Calculated properties

compound	space group	system	method	calculated smallest direct gap [eV]
BeInAlSe4	I-4	-	RS-DDH	2.771
CdMg3S2Te2	Pm	+1.5% biaxial strain in the (001) plane	DFT-HSE06	1.907
Al2CuISe3	Cm	-	DFT-HSE06	2.419
ordered Sc0.5In0.25Ga0.25N	P2/m	+2.4% biaxial strain in the (001) plane	vdW-DF3-opt2	1.776